First-principles data

According to LDA, an atomically thin sheet of PbSnS2 (P21/c, no. 14) (number of layers: 3) has an E_vac − E_VBM of 4.76 eV.

According to PBEsol, a (001) surface slab of Lu2ZrO5 (~11 Å thick, indexed on the ordered crystal's axes) has an E_vac − E_VBM of 4.59 eV.

At the r²SCAN+D3(BJ) level, a sheet of CoC4N2H8O4 (C2/m) (2 layers) shows an E_vac − E_VBM of 5.01 eV.

According to r2SCAN, the (100) surface of Mg2AuGaSe4 (I-42m) (14.8 Å film) has an E_vac − E_VBM of 6.23 eV.

According to HSEsol, the (001) surface of CdSe (P42/mnm) (6.5 Å film) has an E_vac − E_VBM of 6.10 eV. Experimentally, CdSe (phase not stated) has an ionisation energy of 6.62 eV (photothreshold).

According to PBEsol, the KScTi2O6 (001) surface (C2/c, no. 15) (8.8 Å thick film) has an E_vac − E_VBM of 5.93 eV.

According to LDA, an atomically thin sheet of Ga4TeSeS2 (Pm, no. 6) (number of layers: 2) (remark: doubtful) has an E_vac − E_VBM of 5.35 eV.

According to HSE06, the Cs2BeO2 (010) surface (C2/m, no. 12) (11.7 Å thick film) has an E_vac − E_VBM of 3.68 eV.